We ran r2SCAN (on a learned potential's structures, which DFT didn't relax again where its forces were small, with any size correction from that potential's own relaxations) on MgScRhO$_{4}$ (space group Imma) (ion: Mg, by: vacancy, directions: 1) and found that its Mg vacancy migration barrier is 0.45 eV.